Calculated properties

compound  space group  method  V/N [Å3/atom]
AuCu3Ga  Pnma  r²SCAN  13.3